Task: estimate the DD-PBE0 on HSE06 geometries result for a substitutional Si impurity at the Hf site adjacent to a substitutional W impurity at the Hf site (Si_Hf–W_Hf) in monoclinic HfO2 (space group P21/c) (charge +1, spin 1/2, about C1 symmetry, nucleus: Hf with 7 O at 2.07 to 2.24 Å, 3.47 Å from the atom with the most spin).
Answer: integrated spin magnetization in the atom's Voronoi volume 0.004 electrons

Task: estimate the DFT-HSE06 result for a substitutional B impurity at the Si site adjacent to a substitutional Mg impurity at the Si site (B_Si–Mg_Si) in 4H-SiC (space group P63mc) (4H polytype, charge -2, spin 1/2, on the quasi-cubic site of Si and the quasi-cubic site of Si, about C1 symmetry, nucleus: Si with 4 C at 1.87 to 1.91 Å, 1.88 Å from the atom with the most spin).
Answer: integrated spin magnetization in the atom's Voronoi volume 0.011 electrons, local s-channel spin population (PAW-sphere projection) -0.003 electrons, spin-up minus spin-down p occupation in the atom's PAW sphere -0.008 electrons and integrated d spin density inside the atomic PAW sphere 0.012 electrons

Task: estimate the r2SCAN on HSE06 geometries result for a substitutional Ti impurity at the Hf site adjacent to a substitutional Y impurity at the Hf site (Ti_Hf–Y_Hf) in ordered Hf0.5Zr0.5O2 (space group Pc) (polar orthorhombic phase, Hf and Zr in alternate (001) planes, charge 0, spin 1/2, about C1 symmetry, nucleus: Zr with 7 O at 2.03 to 2.25 Å, 3.18 Å from the atom with the most spin) (remark: a lower, rearranged state exists).
Answer: integrated spin magnetization in the atom's Voronoi volume -0.005 electrons

Q: What does DD-PBE0 on HSE06 geometries give for B on Si's site next to P on Si's site in Si2N2O (space group Cmc21) (charge +1, spin 1/2, about C1 symmetry, nucleus: Si with 1 O at 1.60 Å and 3 N at 1.70 to 1.81 Å, 1.81 Å from the atom with the most spin) (remark: not fully relaxed)?
A: The integrated spin magnetization in the atom's Voronoi volume is -0.003 electrons.

Q: What does r2SCAN on HSE06 geometries give for a substitutional Al impurity at the Si site adjacent to a substitutional Hf impurity at the Si site (Al_Si–Hf_Si) in β-Si3N4 (charge 0, spin 1/2, about Cs symmetry, nucleus: Si with 4 N at 1.69 to 1.76 Å, 3.63 Å from the atom with the most spin, mean of 2 alike)?
A: The integrated spin magnetization in the atom's Voronoi volume is 0.000 electrons.

Q: What does r2SCAN on HSE06 geometries give for a substitutional Al impurity at the La site adjacent to an O-site vacancy (Al_La–V_O) in hexagonal La2O3 (charge -2, spin 1, on the O site with 4 La at a mean 2.39 Å, about C1 symmetry, nucleus: La with 7 O at 2.32 to 2.73 Å, 6.76 Å from the atom with the most spin) (remark: the ground state is unsure; probably depends on the cell's size)?
A: The integrated spin magnetization in the atom's Voronoi volume is 0.011 electrons.

Q: What does DFT-HSE06 give for a substitutional Sn impurity at the Si site adjacent to an interstitial Na atom (Sn_Si–Na_i) in quartz (SiO2) (space group P3221) (charge 0, spin 1/2, about C1 symmetry, nucleus: Sn with 4 O at 1.99 to 2.05 Å, part of the defect and with the most spin)?
A: The integrated spin magnetization in the atom's Voronoi volume is 0.499 electrons, the local s-channel spin population (PAW-sphere projection) is 0.297 electrons, the spin-up minus spin-down p occupation in the atom's PAW sphere is 0.111 electrons, the integrated d spin density inside the atomic PAW sphere is 0.029 electrons and the f-projected spin magnetization within the atom's PAW sphere is 0.003 electrons.

Task: estimate the DFT-HSE06 result for substitutional Au adjacent to substitutional S (Au_Si–S_Si) in diamond cubic Si (space group Fd-3m) (charge +1, spin 1, about C3v symmetry, nucleus: Si with 4 Si at 2.35 to 2.36 Å, 5.9 Å from the atom with the most spin, mean of 3 alike) (remark: the ground state is unsure).
Answer: integrated spin magnetization in the atom's Voronoi volume 0.019 electrons, local s-channel spin population (PAW-sphere projection) 0.001 electrons and spin-up minus spin-down p occupation in the atom's PAW sphere 0.008 electrons

Task: estimate the r2SCAN on HSE06 geometries result for a substitutional Si impurity at the As site adjacent to a substitutional Si impurity at the As site (Si_As–Si_As) in cubic GaAs (charge -1, spin 1/2, about C2v symmetry, nucleus: Ga with 1 Si at 2.41 Å and 3 As at 2.46 to 2.49 Å, 2.41 Å from the atom with the most spin, mean of 2 alike) (remark: probably depends on the cell's size).
Answer: integrated spin magnetization in the atom's Voronoi volume 0.035 electrons

Task: estimate the PBEsol on HSE06 geometries result for a substitutional W impurity at the Al site (W_Al) in wurtzite AlN (space group P63mc) (charge +1, spin 1, about C3v symmetry, nucleus: Al with 4 N at 1.89 to 1.91 Å, 3.26 Å from the atom with the most spin, mean of 3 alike).
Answer: integrated spin magnetization in the atom's Voronoi volume 0.016 electrons

Q: What does DD-PBE0 on HSE06 geometries give for a substitutional Ir impurity at the Al site (Ir_Al) in alpha-Al2O3 (charge -3, spin 1/2, about C1 symmetry, nucleus: Al with 3 O at 1.79 to 1.81 Å, 2.34 Å from the atom with the most spin) (remark: this charge is never the stable one)?
A: The integrated spin magnetization in the atom's Voronoi volume is -0.007 electrons.

Task: estimate the r2SCAN on HSE06 geometries result for substitutional Be adjacent to substitutional Si (Be_C–Si_C) in C (space group Fd-3m) (charge -1, spin 1/2, about C3v symmetry, nucleus: C with 4 C at 1.53 to 1.56 Å, 3.77 Å from the atom with the most spin, mean of 3 alike).
Answer: integrated spin magnetization in the atom's Voronoi volume 0.025 electrons

Task: estimate the PBEsol on HSE06 geometries result for an interstitial Ir atom (Ir_i) in wurtzite GaN (charge +2, spin 1/2, about Cs symmetry, nucleus: Ir with 3 N at 1.74 to 2.18 Å and 4 Ga at 2.33 to 2.73 Å, part of the defect and with the most spin) (remark: this charge is never the stable one).
Answer: integrated spin magnetization in the atom's Voronoi volume 0.456 electrons

Q: What does PBEsol on HSE06 geometries give for substitutional N adjacent to a vacancy (N_Ge–V_Ge) in alpha-Ge (at the measured lattice, charge 0, spin 1/2, about Cs symmetry, nucleus: Ge with 3 Ge at 2.47 to 2.55 Å, 3.53 Å from the atom with the most spin, mean of 2 alike) (remark: probably depends on the cell's size; sensitive to the k-mesh)?
A: The integrated spin magnetization in the atom's Voronoi volume is 0.041 electrons.

Task: estimate the DD-PBE0 on HSE06 geometries result for a substitutional Ga impurity at the Si site adjacent to a substitutional Ga impurity at the Si site (Ga_Si–Ga_Si) in zinc-blende Si0.5Ge0.5 (an ordered alloy, charge -1, spin 1/2, about C2v symmetry, nucleus: Si with 4 Ge at 2.37 to 2.41 Å, 2.37 Å from the atom with the most spin, mean of 2 alike) (remark: the cell is far too small for this state).
Answer: integrated spin magnetization in the atom's Voronoi volume 0.007 electrons

Q: What does PBEsol on HSE06 geometries give for a substitutional Pd impurity at the Sn site (Pd_Sn) in rutile SnO2 (space group P42/mnm) (charge -1, spin 1/2, about C2h symmetry, nucleus: Sn with 6 O at 1.99 to 2.08 Å, 3.72 Å from the atom with the most spin, mean of 2 alike)?
A: The integrated spin magnetization in the atom's Voronoi volume is 0.003 electrons.

Q: What does PBEsol on HSE06 geometries give for Ta on Zr's site next to Y on Zr's site in monoclinic ZrO2 (space group P21/c) (charge -1, spin 1/2, about C1 symmetry, nucleus: Zr with 7 O at 2.05 to 2.28 Å, 3.43 Å from the atom with the most spin)?
A: The integrated spin magnetization in the atom's Voronoi volume is 0.020 electrons.

Task: estimate the r2SCAN on HSE06 geometries result for a substitutional F impurity at the O site adjacent to a substitutional F impurity at the O site (F_O–F_O) in rutile TiO2 (charge +1, spin 1/2, about C1 symmetry, nucleus: F with 3 Ti at 2.12 to 2.14 Å, part of the defect, 6.78 Å from the atom with the most spin) (remark: this charge is never the stable one).
Answer: integrated spin magnetization in the atom's Voronoi volume 0.000 electrons

Q: What does DD-PBE0 on HSE06 geometries give for a substitutional Mg impurity at the Ga site adjacent to a P-site vacancy (Mg_Ga–V_P) in zinc-blende GaP (charge -3, spin 1/2, about Cs symmetry, nucleus: P with 4 Ga at 2.35 to 2.45 Å, 2.45 Å from the atom with the most spin, mean of 2 alike)?
A: The integrated spin magnetization in the atom's Voronoi volume is 0.017 electrons.

Task: estimate the DFT-HSE06 result for a substitutional vanadium impurity at the Hf site in zircon-type HfSiO4 (charge 0, spin 1/2, about D2d symmetry, nucleus: Si with 4 O at 1.63 Å, 3.55 Å from the atom with the most spin, mean of 4 alike).
Answer: integrated spin magnetization in the atom's Voronoi volume 0.001 electrons

Task: estimate the r2SCAN on HSE06 geometries result for a substitutional Ca impurity at the Y site adjacent to a substitutional Hf impurity at the Y site (Ca_Y–Hf_Y) in cubic Y2O3 (space group Ia-3) (charge +1, spin 1/2, on the Y site with 6 O at a mean 2.28 Å and the Y site with 6 O at a mean 2.28 Å, about C1 symmetry, nucleus: Y with 6 O at 2.17 to 2.53 Å, 2.53 Å from the atom with the most spin).
Answer: integrated spin magnetization in the atom's Voronoi volume -0.004 electrons

Task: estimate the r2SCAN on HSE06 geometries result for Mo on In's site next to N on O's site in bixbyite In2O3 (space group Ia-3) (charge +1, spin 1/2, on the In site with 6 O at a mean 2.19 Å, about C1 symmetry, nucleus: Mo with 1 N at 1.76 Å and 5 O at 1.99 to 2.21 Å, part of the defect and with the most spin).
Answer: integrated spin magnetization in the atom's Voronoi volume 0.858 electrons